Computed values

## gas-phase SiBrI3 fragmenting into SiBrI2 and atomic iodine
ωB97M-V//ωB97X-D3(BJ) results
remark: not checked against measurements
bond dissociation energy at 0 K: 2.83 eV

## silicon-I, interstitial Y atom, net spin 0 μB at charge +3 and 1 μB at charge +2
HISS results
remark: such values missed their lab check
vertical emission energy if radiative (electron capture at charge +3): 0.89 eV
vertical photoionization energy (electron release from charge +2): 1.04 eV
vertical emission energy if radiative (hole capture at charge +2): 0.38 eV
vertical photoionization energy (hole release from charge +3): 0.53 eV

## amorphous InGaZnO4, In atom (bonded to 5 O; 3.23 Å from the defect) at an O vacancy (charge +2; the missing O was bonded to 1 In, 1 Ga and 1 Zn; nearest metals In at 2.2 Å, Ga at 2.4 Å, Zn at 2.7 Å, Zn at 2.8 Å and In at 3.2 Å)
LAK on r2SCAN geometries results
remark: such values missed their lab check, which had only other elements; a learned potential made the glass
quadrupole coupling C_Q of ¹¹⁵In: -223 MHz

## acid dissociation [Cu(HSO4)(H2O)3] ⇌ [Cu(SO4)(H2O)2]⁻ + H2O + H⁺ in aqueous solution, ligand, in any protonation state: sulfate
ωB97M-V/SMD//B3LYP-D4 with 12 explicit outer waters results
remark: this method missed its lab check; the method's mean absolute error on like measurements is 1.6 log units; a species often fell apart among outer waters
pKa at 25 °C: 0.1
standard Gibbs energy of reaction at 25 °C: 0.8 kJ/mol

## CH3O adsorbed on Al-terminated θ-CuAl2(001)
RPBE//rev-vdW-DF2 results
remark: the same calculation in rev-vdW-DF2 missed its lab check
formation energy (against CH4(g), H2O(g) and H2(g)): 0.22 eV

## N_O + H near the interface of amorphous HfO2 on amorphous InGaZn4O7, 0.5 Å into the amorphous InGaZn4O7 from interface 1
HSE06 results
remark: one site in one model; its depth differs with its charge; the passivant doesn't stay bonded at the defect; a nearby site is lower; a lower state of another sort isn't counted; includes a wider rearrangement of the stack; not checked against measurements
passivation reaction energy (negative if exothermic) exchanging atoms with H2 molecules (Fermi level at mid-gap of amorphous InGaZn4O7): -2.72 eV

## isolated neutral H–Sc atom pair, lowest electronic state found, relative to the separate atoms
scalar-relativistic ωB97M-V results
remark: not checked against measurements
interaction energy (0.05 Å apart): 4310.1 eV
interaction energy (0.07 Å apart): 2755.2 eV
interaction energy (0.1 Å apart): 1647.1 eV
interaction energy (0.125 Å apart): 1168.1 eV
interaction energy (0.15 Å apart): 872.9 eV
interaction energy (0.2 Å apart): 540.6 eV

## CoAl(001)/PbTiO3(001)/CoAl(001) capacitor (P4mm film, Co-terminated electrodes) under short-circuit boundary conditions, 17 cation planes thick, ending in TiO2, CsCl-type CoAl strained to fit the film, abrupt single-domain model, planes counted from the interface that the polarization points away from
r2SCAN+rVV10 results
remark: not checked against measurements
out-of-plane polar cation-anion offset in cation plane 7: 0.27 Å
out-of-plane polar cation-anion offset in cation plane 8: 0.35 Å
out-of-plane polar cation-anion offset in cation plane 9: 0.27 Å
out-of-plane polar cation-anion offset in cation plane 10: 0.35 Å
out-of-plane polar cation-anion offset in cation plane 11: 0.27 Å
out-of-plane polar cation-anion offset in cation plane 12: 0.35 Å

## the gas-phase ion-pair formation e⁻ + SnF4(NHMe2) → SnF3(NHMe2)⁺ + F⁻ + e⁻
r2SCAN-D4//ωB97X-D3(BJ) results
remark: not checked against measurements
thermochemical threshold energy at 0 K: 8.92 eV

## amorphous indium zinc oxide with an atomic In:Zn ratio of 1:3, O atom (neighbours Zn at 1.96 Å (which has 4 O), In at 2.18 Å (6 O), In at 2.26 Å (6 O), In at 2.38 Å (6 O); 3.27 Å from the defect) at an O vacancy (charge 0; the missing O was bonded to 1 In and 3 Zn; nearest metals Zn at 1.8 Å, Zn at 1.8 Å, Zn at 1.8 Å, In at 2.2 Å and Zn at 3.1 Å)
r2SCAN with a full core hole results
remark: such values missed their lab check; a learned potential made the glass; includes a lasting rearrangement of the glass
shift of the onset of the O K-edge absorption (relative to the same atom without the defect): -0.53 eV
shift of the centroid of the O K-edge absorption (relative to the same atom without the defect): 0.09 eV

## intermediate formed during Hf–O scission of the HfO2 model cluster Hf(OH)3-OHf(OH)3 by aqueous HBr, 3 further explicit waters, etchant at 1 mol/L, its parts already together, a path on which the metal first binds the new group; at this point: with the bond whole and a new group other than water on the metal
ωB97M-V/SMD//B3LYP-D4 results
Hf-O Wiberg bond order (bond to the leaving group): 0.44
intrinsic atomic orbital charge on the central Hf: 1.61 e
intrinsic atomic orbital charge on the leaving O: -0.81 e
Hf-Br Wiberg bond order (new bond): 0.57

## antiphase boundary on (0 1 1) with displacement vector 1/2[1 0 0] in fluorite NiSi2
r2SCAN results
radius of the largest interstitial hole, to the nearest nucleus: 2.33 Å

## the gas-phase oxidative addition Mo(CH2CHCH2)Cp(CO) + Si2H6 → Mo(CH2CHCH2)(SiH3)2Cp(CO)
ωB97X-D3(BJ) results
transition-state entropy at 298 K and 1 bar (relative to the separated reactants, singlet path, step 2 of 2): -201.8 J/(mol K)
zero-point contribution to the transition-state enthalpy (relative to the separated reactants, singlet path, step 2 of 2): 15.4 kJ/mol

## formation of PtF5 and CH3F from PtF6 and CH3 via gas-phase abstraction
PW6B95-D3(BJ)//ωB97X-D3(BJ) results
remark: the same calculation in ωB97M-V missed its lab check on transition metals' reaction enthalpies; strong spin-orbit coupling is left out
reaction enthalpy at 298 K: -274.5 kJ/mol

## aqueous cleavage of the Si-N bond of Si(NHSiH3)2F-NHSiH3 (a cluster model of silicon nitride) by HO2⁻ (keeping its O-O bond), 3 further explicit waters, etchant at 1 mol/L, associative path
ωB97M-V/SMD//B3LYP-D4 results
remark: this method missed its lab check; ωB97M-V's Si-N barriers are far below those from measured etch rates
Gibbs energy barrier at 25 °C (largest rise from the reactants or any minimum reached first): 39.9 kJ/mol
log10 of the Eyring rate per bond in s⁻¹ (25 °C, 1 mol/L of etchant): 5.8

## Ba-doped monoclinic Hf0.5Zr0.5O2 (P21/c) with Ba on 3.12% of cation sites and charge-compensating vacancies on 1.56% of O sites, clamped to the polar phase's (111) plane at +1% biaxial strain, in its own lowest orientation, one quasi-random Zr16Hf15BaO63 cell
r2SCAN+rVV10 results
density: 8.201 g/cm³
effective polar phonon frequency: 335 cm-1

## bare θ-TaN(0001), ending in Ta
RPBE results
work function: 4.9 eV

## elementary step MoO2I2* → MoO2I* + I* on C-covered Mo(110) with 8.9 preadsorbed C atoms per nm², 1.12 nm² cell
r2SCAN+rVV10//rev-vdW-DF2 results
remark: the same calculation in rev-vdW-DF2 missed its lab check on clean surfaces' barriers; the surface itself rearranges; the layer rearranges into a higher form than its reference, and a lower one may exist; the layer has a lower arrangement that the search missed; may include a further rebuilding of the surface; the products may have a lower form, or attract; the top lies below the separated reactants or products
reverse activation barrier from the separately adsorbed products: -0.04 eV

## interstitial Al in amorphous SiO2, charge +2, Fermi level at mid-gap, mean over cells' lowest sites
r2SCAN+rVV10 on r2SCAN geometries results
remark: not checked against measurements; a learned potential made the glass; charge or spin leaves the guest in some cells
solution energy (against bulk Al): 2.33 eV
solution energy (against a free Al atom): -1.41 eV

## EtOH adsorbed on hydroxylated bixbyite Y2O3(111), with 3.1 bridging OH per nm², coverage 0.52 per nm², intact
r2SCAN+rVV10 results
remark: at best metastable, as a reacted form is lower in r2SCAN+rVV10; a bond of the surface opens
deformation energy of the surface: 0.29 eV
deformation energy of the adsorbate: 0.11 eV
interaction energy of the deformed adsorbate and surface: -1.61 eV
nonlocal dispersion term of the adsorption energy: -0.22 eV

## β-gallium(III) oxide, N at the O position, threefold (two tetrahedral Ga neighbors) O site, charge -1, no free-carrier scattering, 1e20 defects/cm³, averaged over directions
PBEsol (partly with r2SCAN force constants) + T-matrix and Boltzmann transport results
remark: the same calculation in r2SCAN missed its lab check on dopants that give free carriers; the defect's scattering is probably a little low
lattice thermal conductivity at 300 K (free paths limited by boundaries to 20 nm): 5.61 W/(m K)
lattice thermal conductivity at 300 K (free paths limited by boundaries to 100 nm): 9.12 W/(m K)
lattice thermal conductivity at 300 K (free paths limited by boundaries to 1000 nm): 13.7 W/(m K)

## (Sc + F)-doped rutile TiO2 (8-f.u. cell, 2 Ti replaced with Sc, 2 O replaced with F), lowest arrangement found, stress-free, space group P1, the ideal rutile cell's axes a ≤ b
LDA results
remark: the same calculation in r2SCAN+rVV10 missed its lab check; the cell is polar, so this may be a frozen ferroelectric's response; undoped rutile TiO2 comes out much too soft
soft-mode frequency along a: 96 cm-1
soft-mode frequency along b: 91 cm-1
soft-mode frequency along c: 269 cm-1
soft-mode share of the ionic permittivity along a: 0.20
soft-mode share of the ionic permittivity along b: 0.19
soft-mode share of the ionic permittivity along c: 0.40

## Ru (space group P63/mmc), slip by 1/3[-1-123] on (11-22)
RPBE on r2SCAN geometries results
remark: not checked against measurements
unstable stacking fault energy (relaxed only along the normal): 2259 mJ/m²

## gas-phase CF2ClI fragmenting into CFClI and atomic fluorine
ωB97M-V//ωB97X-D3(BJ) results
remark: not checked against measurements
bond dissociation energy at 0 K: 4.86 eV

## oxygen vacancy (V_O) in the vicinity of the β-Ga2O3(-201)/amorphous Al2O3 interface, 3.1 Å into the β-Ga2O3 from interface 2, at a site bonded to 3 Ga
HSE06 results
remark: one site in one model
net spin moment (charge state 0): 0.00 μB
shortest distance across the vacancy, Ga-Ga (charge state 0): 3.12 Å

## amorphous gallium zinc oxide with an atomic Ga:Zn ratio of 1:5, O vacancy (charge +1; the missing O was bonded to 1 Ga and 3 Zn; nearest metals Ga at 1.5 Å, Zn at 1.9 Å, Zn at 2.2 Å, Zn at 2.3 Å and Zn at 3.4 Å)
r2SCAN results
remark: not checked against measurements; a learned potential made the glass; this form is never the stable one in HSE06
standard deviation of the whole ESR pattern from In, Ga and H hyperfine splittings: 41.1 mT
standard deviation of the whole ESR pattern from In, Ga and H hyperfine splittings (without the nucleus that adds most): 0.3 mT
participation ratio of the spin (as a share of a cell of about 150 atoms): 0.060

## gaseous TaH2F2⁻, singlet, anion of: difluorodihydridotantalum
r2SCAN-D4//ωB97X-D3(BJ) results
remark: a ground state's spin is unsure
electronic energy of the triplet relative to the singlet: 0.07 eV

## clean Ge(001)-2×1, reaction GeCl2(g) → GeCl2* (addition to dangling bonds; the Ge atom bridges the two sites) at neighbouring atoms of two dimers in one row (bare Ge and bare Ge), 2.56 nm² cell
r2SCAN+rVV10 results
remark: not checked against measurements
reaction energy (from the separated reactants to the product): -1.61 eV

## isolated neutral Tc–Ba atom pair, lowest electronic state found, head-on collision, by centre-of-mass energy
scalar-relativistic LDA results
remark: not checked against measurements
distance of closest approach (at 1 eV): 1.836 Å
distance of closest approach (at 3 eV): 1.771 Å
distance of closest approach (at 10 eV): 1.640 Å
distance of closest approach (at 30 eV): 1.458 Å
distance of closest approach (at 100 eV): 1.210 Å
distance of closest approach (at 300 eV): 0.969 Å

## gas-phase reaction cyclo[C(CH2CH3)CH2CH2CHCHCH] → cyclo[C(CH2)CH2CH2CHCHCH] + CH3
a collision-limit estimate on CCSD(T)//PBE0-D3(BJ) with Lindemann falloff results
remark: not checked against measurements
log10 of an upper bound on the rate constant in s⁻¹ (300 °C, in 100 Pa of N2): -7.1

## amorphous Al2O3 on amorphous InGaZn4O7, O atom (bonded to 1 H at 0.97 Å and 3 Al at 1.91 to 1.98 Å; bonded to the added H; 1.8 Å into the amorphous Al2O3 from the interface) at interstitial H (charge +1; 1.1 Å into the amorphous Al2O3 from the interface) in a stack
r2SCAN ΔSCF on HSE06 geometries results
remark: atoms' shifts narrowly missed their lab check; one small model of the interface; includes this model's interface dipole
core-level O 1s binding-energy shift (relative to the mean line inside the amorphous InGaZn4O7 without the defect): 2.64 eV

## β-Si3N4(0001) (NH2: 6.0 nm⁻², NH: 6.0 nm⁻²), band of the scissor of NH2 bonded to Si (mixed with the antisymmetric deformation of CH3 bonded to N; one mode per cell) at the reacting site after the step N-H* + SiMe2(NMe2)2 → N-SiMe2(NMe2)* + HNMe2, 1.5 nm² cell
r2SCAN+rVV10 results
remark: not checked against measurements; the product may have lower forms
infrared intensity (per cell, field normal to the surface): 6.3 km/mol